DFT-r2SCAN gives YSi₂ (No. 63) an electronic DOS in a window of about ±0.2 eV centered on the Fermi energy of 0.440 states/eV per atom.
DFT-HSE06 gives FrAg2CuSe2 (C2/m) an enthalpy of formation of -0.58 eV atom⁻¹.
DFT-r2SCAN gives Zr₃B₂ (No. 127) a lattice parameter a of 6.535 Å, a length of lattice vector c of 3.554 Å, a crystallographic density Dx of 6.461 g/cm³ and a mean nearest-neighbour (NN) spacing of 2.283 Å.
DFT-PBEsol predicts that Sr₃CaZn₄O₈ (No. 6) has an enthalpy of formation of -2.19 eV atom⁻¹.
PBEsol+DMFT gives Nb3Ru4Cu (I4/mmm) a maximum long-time d-shell magnetic moment in the paramagnetic phase of 0.081 μ_B, a largest unscreened (instantaneous) d-shell local moment of 1.704 μ_B and a quasiparticle mass enhancement of 1.113.
DFT-HSE06 gives LaRuPbSi (No. 11) a volume per atom of 22.1 Å³/atom.
MACE-MPA-0 (machine-learned potential) gives Ag₂AlGaS₄ (No. 121) a Voigt–Reuss–Hill shear modulus of 20.23 GPa, an isotropic Young's modulus in the Voigt–Reuss–Hill (VRH) scheme of 54.61 GPa, a c11 of 70.94 GPa, a c12 of 51.25 GPa, a c13 of 53.02 GPa and a c33 of 94.87 GPa.
SCAN predicts that Ag₂CdSnTe₄ (No. 121) (remark: doubtful: it includes the strain energy of another functional's geometry) has an enthalpy of formation of -0.21 eV atom⁻¹.